{"compound": "ZrHf3Se4H8", "space_group": "R3m, rhombohedral", "method": "DFT (PBEsol)", "Debye temperature from elastic constants [K]": 434.6}